DFT results

Within AM05, an As-for-P substitution in ScAgP2O7 (C2, no. 5) (site fraction 1/6) is found to have a computed largest energy gap near the Fermi level of 2.671 eV and a computed energy gap between occupied and unoccupied states of 2.671 eV.
Within hybrid DFT (HSE06), a Ga-for-B substitution in silver tetracyanoborate (AgBC4N4) (P-43m, no. 215) (site fraction 1/4) is found to have a computed largest energy gap near the Fermi level of 5.825 eV and a computed energy gap between occupied and unoccupied states of 5.825 eV.
Within DFT (LDA), Pb substituting for Bi (site 3 of 3) in ScBi3Sb2Te9 (P3m1) (1 in 9) is found to have a computed largest energy gap near the Fermi level of 0.253 eV and a computed energy gap between occupied and unoccupied states of 0.000 eV.
A Ca-for-Mg substitution (6-fold site) in tetragonal dimagnesium titanate (site fraction 1/8) was studied in RS-DDH, where its computed largest energy gap near the Fermi level equals 5.772 eV and its computed energy gap between occupied and unoccupied states equals 5.772 eV.